First-principles data

Q: What does BLYP give for orthorhombic RbNaMgZnAs2 in Pmm2?
A: The mixing energy relative to RbNaMg2As2 and RbNaZn2As2 in the P4mm structure is -15.55 meV atom⁻¹.